[r²SCAN+U] CrV(P₂O₇)₂ in P1: E_VBM − E_VBM(opposite spin) = 0.97 eV, opposite-spin CBM relative to the overall CBM = 0.11 eV
[r²SCAN+U] Na3VSi4O11·H2O in P-1: E_VBM − E_VBM(opposite spin) = 2.24 eV, opposite-spin CBM relative to the overall CBM = 1.23 eV
[r²SCAN+U] KCo(CO3)(PO4) in P-1: E_VBM − E_VBM(opposite spin) = 0.10 eV, opposite-spin CBM relative to the overall CBM = 0.45 eV
[r²SCAN+U] VO₂ in C2/c: E_VBM − E_VBM(opposite spin) = 1.65 eV, opposite-spin CBM relative to the overall CBM = 0.68 eV
[r²SCAN+U] Rb₂PuO₂Br₄ in C2/m: E_VBM − E_VBM(opposite spin) = 0.12 eV, opposite-spin CBM relative to the overall CBM = 0.33 eV
[r²SCAN+rVV10] Rb₂VS₃ in Cmcm: E_VBM − E_VBM(opposite spin) = 0.50 eV, opposite-spin CBM relative to the overall CBM = 0.40 eV
[r²SCAN+rVV10] Cs₂PaI₂Cl₄ in I4/mmm: E_VBM − E_VBM(opposite spin) = 2.13 eV, opposite-spin CBM relative to the overall CBM = 0.47 eV
[r²SCAN+rVV10] K₃ScU₂Se₆ in C2/m: E_VBM − E_VBM(opposite spin) = 2.10 eV, opposite-spin CBM relative to the overall CBM = 0.32 eV